Calculated properties

* D03 WTa3: r2SCAN meta-GGA electron phonon coupling lambda 0.65, three lowest branches share of lambda 36 %, superconducting temperature 3.1 K, superconducting temperature anisotropic 3.3 K, superconducting temperature by McMillan's formula 3.4 K, superconducting temperature by Allen and Dynes formula 3.5 K